Simulation summary

compound, system, functional, remark, dissociation energy at 0 K [eV]
gas-phase dissociation ZnMe(SH)⁻ → ZnMe⁻ + SH, -, ωB97M-V//ωB97X-D3(BJ), not checked against measurements, 2.92
unimolecular decomposition SeO₂Cl₂⁻ → O + SeOCl₂⁻ in vacuum, -, ωB97M-V//ωB97X-D3(BJ), not checked against measurements, 2.88
gas-phase dissociation Si(OH)2(OMe)⁺ → Si(OH)(OMe) + OH⁺, -, ωB97M-V//ωB97X-D3(BJ), not checked against measurements, 9.83
C₂H₅⁻(g) → CH₃⁻(g) + CH₂(g), parent molecule: ethyl radical, ωB97M-V//ωB97X-D3(BJ), not checked against measurements; more diffuse functions might bind the anion more; the ion is at best metastable, 3.98
the gas-phase dissociation Mo(C2H4)(CO)5⁻ (in loosely held pieces) → Mo(CO)5⁻ + C2H4, -, ωB97M-V//ωB97X-D3(BJ), not checked against measurements, 0.04
gas-phase dissociation AlMe2(SiMe3)⁺ → AlMe(SiMe3) + CH3⁺, -, ωB97M-V//ωB97X-D3(BJ), not checked against measurements, 5.73
the gas-phase dissociation HfCp2Cl2⁻ → HfCpCl2⁻ + Cp, -, ωB97M-V//ωB97X-D3(BJ), not checked against measurements; a ground state's spin is unsure, 3.88
the gas-phase dissociation Ga(vinyl)⁻ → Ga⁻ + C2H3, -, ωB97M-V//ωB97X-D3(BJ), not checked against measurements; an atom's spin-orbit lowering may be too small; more diffuse functions might bind the anion more; the ion is at best metastable, 2.85
the gas-phase dissociation WO2(NMe2)2⁺ → WO2(NMe2)⁺ + NMe2, -, ωB97M-V//ωB97X-D3(BJ), not checked against measurements, 3.81
the gas-phase dissociation ZnEt(NEtMe)⁺ → Zn(NEtMe)⁺ + C2H5, -, ωB97M-V//ωB97X-D3(BJ), not checked against measurements, 3.00
gas-phase dissociation MeNHNH2⁺ → CH3NNH2⁺ + H, parent molecule: methylhydrazine, ωB97M-V//ωB97X-D3(BJ), not checked against measurements, 2.80
gas-phase fragmentation of WO₂⁺ to O⁺ and neutral WO, -, ωB97M-V//ωB97X-D3(BJ), not checked against measurements; a ground state's spin is unsure, 11.52
gas-phase dissociation GaMe(OiPr)⁺ → Ga(OiPr)⁺ + CH3, -, ωB97M-V//ωB97X-D3(BJ), not checked against measurements, 3.37
gas-phase dissociation Ni(CO)(PMe3)⁺ → Ni(CO)⁺ + PMe3, -, ωB97M-V//ωB97X-D3(BJ), not checked against measurements; far from the other functionals; the double hybrid and the other functionals disagree, 3.04
the gas-phase dissociation AuBr3⁺ (rearranged) → AuBr2 + Br⁺, -, ωB97M-V//ωB97X-D3(BJ), "not checked against measurements; includes a large, rough spin-orbit shift", 3.60
gas-phase dissociation BH(NH3)⁻ (in loosely held pieces) → B(NH3)⁻ (as loosely held pieces) + H, -, ωB97M-V//ωB97X-D3(BJ), not checked against measurements; the ion is at best metastable; a dipole-bound anion wouldn't show in this basis, -0.32